DFT results

DFT (r2SCAN) predicts that the 11 O atoms (those within 4 Å of the defect) at an O vacancy (charge +2; the missing O was bonded to 1 In, 1 Ga and 1 Zn; nearest metals In at 2.3 Å, Zn at 2.4 Å, Ga at 2.7 Å, Zn at 2.9 Å and Zn at 3.5 Å) in low-density amorphous structure of InGaZnO4 at 4.75 grams per cubic centimetre (remark: not checked against measurements; a learned potential made the glass; includes a lasting rearrangement of the glass; without the cell's charged background, about 0.2 eV higher per unit of positive charge) has an average initial-state O 1s core-level binding energy shift relative to the same atoms in the defect-free structure of 0.28 eV.